First-principles data

At the WC level, BeCd3Se2Te2 [Cmm2] (remark: doubtful: it includes the strain energy of another functional's geometry) shows a mixing enthalpy with respect to P-43m BeCd3Se4 and P-43m BeCd3Te4 of 19.04 meV per atom.